Simulation summary

Calculations on a C dopant on a N site (C_N) (site 1 of 2) in beta-Si3N4 (1 in 16) with revTPSS (remark: doubtful: it includes the strain energy of another functional's geometry) yield a substitution energy of 3.31 eV.

Calculations on Se substituting for S (3-fold site) in Sb2S3 (R-3m) (1 in 21) with PET-OMat-S+D3(BJ) (machine-learned potential) yield a substitution energy of 0.09 eV.

With DFT (PBE), we obtain for Mg substituting for Zn in Zn2GaAl3O8 (R-3m) (1 in 4) a substitution energy of -2.56 eV.

Calculations on a Ga dopant on a Ge site (Ga_Ge) in rhombohedral GeTe (1 in 16) with DFT (PBEsol) (remark: doubtful) yield a substitution energy of -0.09 eV.